Computed values

| Compound | Space group | Theory | n(Yb 5d) per atom summed over filled states | Yb 5d-band center vs. EF (occupied states) [eV] | n(Yb 4f) per atom summed over filled states | Yb 4f-band center vs. EF (occupied states) [eV] | n(Pt 5d) per atom summed over filled states | Pt 5d-band center vs. EF (occupied states) [eV] |
|---|---|---|---|---|---|---|---|---|
| Yb₂Pt₂Pb | P4/mbm, No. 127 | r²SCAN | 1.9 | -3.35 | 13.7 | -0.34 | 9.1 | -3.12 |